Simulation summary

| Compound | Space group | System | Method | VBM depth below vacuum [eV] |
|---|---|---|---|---|
| monoclinic YCl3 (yttrium chloride) | #12 | freestanding sheet, 1 layer | vdW-DF-cx | 8.30 |